{"compound": "Ni2GeTe", "space_group": "P3m1", "method": "DFT-r2SCAN", "volume [Å³ per atom]": 16.6}
{"compound": "Cs2CuBi", "space_group": "Cmcm", "method": "a learned potential, on slabs that it relaxed and DFT didn't", "mean surface energy of the equilibrium shape, from slabs that a learned potential relaxed and DFT didn't [J/m²]": 0.30, "share of the equilibrium shape on its main form of face, from slabs that a learned potential relaxed and DFT didn't [%]": 30, "flatness of the equilibrium shape, from slabs that a learned potential relaxed and DFT didn't": 1.59, "elongation of the equilibrium shape, from slabs that a learned potential relaxed and DFT didn't": 1.32, "sphericity of the equilibrium shape, from slabs that a learned potential relaxed and DFT didn't": 0.88}
{"compound": "tetragonal BeAl₂SiP₄", "space_group": "I-4", "method": "HSE06 with spin-orbit coupling where it matters, averaged at 300 K, over all directions", "mean hole mass in HSE06 [mₑ]": 0.58}
{"compound": "monoclinic La₂Si₂O₇", "space_group": "P2₁/c", "method": "DFT-r2SCAN", "formation energy [eV per atom]": -3.43}
{"compound": "rhombohedral PbMg₂ZrO₆", "space_group": "R-3", "method": "DFT-r2SCAN", "density [g/cm³]": 6.19, "cohesive energy [eV/atom]": 5.46}
{"compound": "K2AlBrCl4", "space_group": "Pbcm", "method": "r2SCAN+rVV10", "bulk modulus [GPa]": 11}
{"compound": "orthorhombic Sr₅O₄Te", "space_group": "Cmmm", "method": "HISS", "calculated band gap by HISS [eV]": 3.35, "calculated excess of the least direct gap over the band gap by HISS [eV]": 0.02}
{"compound": "rhombohedral Ba₂SnB₆O₆S₆ (01-15)", "space_group": "R-3", "method": "G0W0 from r2SCAN, with the vacuum from r2SCAN", "ionisation energy by G0W0 [eV]": 6.28, "electron affinity by G0W0 [eV]": 2.03}
{"compound": "monoclinic Ni₂₆Pt₅AuSnGe₃₀B", "space_group": "Pm", "method": "DFT-r2SCAN", "volume [Å³ per atom]": 13.9}
{"compound": "tetragonal Zn₂H₂O", "space_group": "I-4m2", "method": "DFT-r2SCAN", "volume [Å³ per atom]": 11.3}
{"compound": "trigonal ScInB", "space_group": "P-3m1", "method": "r2SCAN+rVV10", "volume [Å³ per atom]": 16.5}
{"compound": "rhombohedral Sr₃Zn₂As₂Se₂ (0001)", "space_group": "R-3m", "method": "r2SCAN+rVV10", "surface energy [J/m²]": 0.67}
{"compound": "orthorhombic La₃BN", "space_group": "Pnma", "method": "DFT-r2SCAN", "formation energy [eV per atom]": -0.58}
{"compound": "Ti27N28", "space_group": "P-3m1", "method": "DFT-r2SCAN", "formation energy [eV per atom]": -1.89}
{"compound": "MoTeF10", "space_group": "P21", "method": "r2SCAN+rVV10", "formation energy [eV per atom]": -2.51}
{"compound": "hexagonal Sr₂Ca₃As₃", "space_group": "P6₃/mcm", "method": "r2SCAN+rVV10", "volume [Å³ per atom]": 28.7}
{"compound": "tetragonal Ce₄O₅", "space_group": "I4/m", "method": "DFT-r2SCAN", "net magnetic moment [μB per atom]": 0.00}
{"compound": "monoclinic Sr₂LaAlO₅", "space_group": "P2₁/c", "method": "an estimate of Ce³⁺'s light (r2SCAN+U ΔSCF and a learned potential's force constants, scaled to measurement)", "estimated energy of Ce³⁺'s 5d-4f emission [eV]": 2.65}
{"compound": "orthorhombic CaTa₂O₆", "space_group": "Pbcn", "system": "H interstitial defect (Hᵢ)", "method": "derived from HSE06, and from the study of a defect (r2SCAN, against HSE06's band edges)", "formation energy of H⁺ at hydrogen's donor level [eV]": 2.13}
{"compound": "orthorhombic CoB (210)", "space_group": "Pnma", "system": "slab: large", "method": "DFT-r2SCAN", "adsorption energy of F by r2SCAN [eV]": -0.69}
{"compound": "SrSn2Bi", "space_group": "R-3m", "system": "(0001) surface", "method": "r2SCAN+rVV10", "work function [eV]": 3.45}
{"compound": "triclinic Ra(NO₃)₂", "space_group": "P-1", "method": "r2SCAN+rVV10", "density [g/cm³]": 4.41, "energy above competing phases [meV/atom]": 28, "cohesive energy [eV/atom]": 4.33}
{"compound": "trigonal Y₁₈HfMo₅O₃₆", "space_group": "P-3", "method": "r2SCAN+U", "formation energy [eV per atom]": -3.52}
{"compound": "Ru4SnGe2Si", "space_group": "P1", "system": "(01-1) surface", "method": "DFT-r2SCAN", "surface energy [J/m²]": 1.70}